DFT results

[r2SCAN] intermetallic Sc3Au2Sn3 (P-62m), Mössbauer signal from 197Au nuclei: ΔEQ(Au) = 0.85 mm/s, EFG tensor eigenvalue Vzz for Au = 8.02 ×10²¹ V/m², EFG asymmetry (Au) = 0.00